At the LAK on r2SCAN geometries level, a Zn atom (bonded to 4 O; 3.76 Å from the defect) at an O vacancy (charge 0; the missing O was bonded to 1 Ga and 2 Zn; nearest metals Ga at 1.5 Å, Zn at 1.5 Å, Zn at 1.9 Å, Ga at 3.0 Å and Zn at 3.3 Å) in amorphous oxide of Ga and Zn in the atomic ratio 1:2 (remark: such values missed their lab check; a learned potential made the glass) shows a quadrupole coupling C_Q of ⁶⁷Zn of 14.4 MHz. At the HSE06 on r2SCAN geometries level, a Zn atom (bonded to 4 O; 3.87 Å from the defect) at an O vacancy (charge +2; the missing O was bonded to 1 In and 3 Zn; nearest metals Zn at 2.2 Å, In at 2.3 Å, Zn at 2.3 Å, Zn at 2.5 Å and Zn at 3.3 Å) in amorphous In-Zn oxide (In:Zn = 1:5) (remark: such values missed their lab check; a learned potential made the glass) shows a quadrupole coupling C_Q of ⁶⁷Zn of 24.6 MHz. At the DFT (r2SCAN) level, a Zn atom (bonded to 4 O; 3.89 Å from the defect) at interstitial H (charge -1; as H on metal; nearest metals Zn at 1.8 Å, In at 1.9 Å, In at 2.3 Å, Zn at 2.8 Å and Zn at 3.2 Å) in amorphous oxide of In and Zn in the atomic ratio 1:2 (remark: such values missed their lab check; a learned potential made the glass; usually not the lowest form at this charge; includes a lasting rearrangement of the glass) shows a quadrupole coupling C_Q of ⁶⁷Zn of 27.9 MHz and a field-gradient asymmetry η of 0.59. At the HSE06 on r2SCAN geometries level, a Zn atom (bonded to 4 O at 1.91 to 2.18 Å) in amorphous oxide of Ga and Zn in the atomic ratio 1:5 (defect-free quenched configuration #4) (remark: such values missed their lab check; a learned potential made the glass; the sign means little, as η is near 1) shows a quadrupole coupling C_Q of ⁶⁷Zn of -25.5 MHz. According to DFT (r2SCAN), a Zn atom (bonded to 3 O; to 4 O without the defect; 2.23 Å from the defect) at an O vacancy (charge +2; the missing O was bonded to 1 Ga and 3 Zn; nearest metals Zn at 2.2 Å, Ga at 2.3 Å, Zn at 2.5 Å, Zn at 2.6 Å and Ga at 3.1 Å) in amorphous InGaZnO_x (In/Ga/Zn molar ratio 1/3/6) (remark: such values missed their lab check; a learned potential made the glass; includes a lasting rearrangement of the glass) has a quadrupole coupling C_Q of ⁶⁷Zn of 48.7 MHz and a field-gradient asymmetry η of 0.56.